| Compound | System | Functional | Remark | Surface density of contacts between the film's Ti and the electrode's O [per nm²] | Closest Ti(film)···O(electrode) contact [Å] | Average length of interfacial contacts between Ti atoms of the film and O atoms of the electrode [Å] | Surface density of contacts between the film's O and the electrode's Ir [per nm²] | Closest O(film)···Ir(electrode) contact [Å] | Average length of interfacial contacts between O atoms of the film and Ir atoms of the electrode [Å] |
|---|---|---|---|---|---|---|---|---|---|
| shorted MIM structure of (001)-oriented P4mm PbZr$_{0.5}$Ti$_{0.5}$O$_{3}$ with (101)-oriented, oxygen-terminated IrO$_{2}$ plates | 11 cation planes thick, ending in (Zr,Ti)O2, ordered alloy, rutile IrO2 strained to fit the film, abrupt single-domain model, at the interface that the polarization points away from | r2SCAN+rVV10 | not checked against measurements; the electrode is strained by up to 5.9%; an electrode reconstructed; the film reconstructed here | 3.1 | 1.85 | 2.08 | 8.4 | 1.92 | 2.01 |